crystal & symmetry & method & formation energy per atom [eV per atom] \\
\hline
BaGa4 & I4/mmm & r²SCAN & -0.51 \\
K$_{2}$HgReCl$_{8}$ & P2/m, #10 & r2SCAN+rVV10 & -1.36 \\
SrAs$_{4}$ & P4$_{1}$2$_{1}$2, #92 & r2SCAN+rVV10 & -0.48 \\
Ti$_{2}$Ni$_{5}$Pt & Pbam, #55 & r²SCAN & -0.55 \\